TiNiZn4Cd2 (P4/mmm); MACE-MPA-0 (machine-learned potential) (remark: doubtful: it relaxed to a cell whose proportions differ from the given one's by over 8%); lowest optical phonon at the zone centre (negative if imaginary) 81.75 cm⁻¹